First-principles data

Compound, Symmetry, Case, Theory, Remark, Result
gas-phase dissociative electron attachment e⁻ + GaMe3 → GaMe2⁻ + CH3, -, -, B2GP-PLYP-D3(BJ)//ωB97X-D3(BJ), not checked against measurements, thermodynamic threshold (T = 0 K) 2.24 eV
cubic RuSi, Pm-3m, point defect W(Ru), r2SCAN + defect scattering theory, not checked against measurements; may not be converged with the cell's size, dilute-limit defect resistivity per at.% 5.22 μΩ cm per at.%